When the reaction O-BCl(OH)* + H2O → O-B(OH)2* + HCl (co-reactant's ligand exchange; following O-H* + BCl3 → O-BCl2* + HCl and then O-BCl2* + H2O → O-BCl(OH)* + HCl; the grafted B is bonded to one O of the surface) on α-cristobalite SiO2(101) with 4.9 single silanols per nm² (1.63 nm² cell) is calculated with transition-state theory on HSE06-D3(BJ)//r2SCAN+rVV10 with a ωB97M-V cluster correction (remark: r2SCAN+rVV10 missed its lab check on barriers), the log10 of the rate of crossing the barrier in s⁻¹ (from the gas at 1 Torr, per free site, 100 °C) is 3.6, the log10 of the rate of crossing the barrier in s⁻¹ (from the gas at 1 Torr, per free site, 200 °C) is 3.1, the log10 of the rate of crossing the barrier in s⁻¹ (from the gas at 1 Torr, per free site, 300 °C) is 2.8, the log10 of the rate of crossing the barrier in s⁻¹ (from the gas at 1 Torr, per free site, 400 °C) is 2.6, the log10 of the rate constant of crossing the barrier in s⁻¹ (from the adsorbed state, 100 °C) is 5.6 and the log10 of the rate constant of crossing the barrier in s⁻¹ (from the adsorbed state, 200 °C) is 7.0.